{"compound": "CoAg3C6N6", "space_group": "P-31m", "system": "neutral Ag vacancy, 32-atom cell, from the pure elements", "method": "PBEsol", "formation enthalpy [eV]": 1.9}